crystal & space group & method & result & experiment \\
\hline
Fe3Si & Fm-3m & PBE & ρ_calc 7.39 g/cm^3; energy relative to competing phases -22 meV atom⁻¹; cohesive energy (E_coh) 5.14 eV per atom; electronic density of states at the Fermi level N(E_F) 0.69 per eV per atom & density 7.24 g/cm³ (X-ray) \\
orthorhombic perovskite YScO3 & - & r2SCAN & ρ_calc 4.93 g/cm^3; energy relative to competing phases 15 meV atom⁻¹; cohesive energy (E_coh) 7.19 eV per atom & density 4.931 g/cm³ (perovskite, from unit-cell volume) \\